Formula  System  Theory  Interatomic distance d_O–Mo from the defect O, averaged over 3 adjacent Mo atoms [angstrom]  Interatomic distance d_P–Mo from the defect P, averaged over 3 adjacent Mo atoms [angstrom]
2H-MoS2  P_S–O_S, 2H, expt. lattice, q = -1, defect point group C_3v  RPBE  2.078  2.450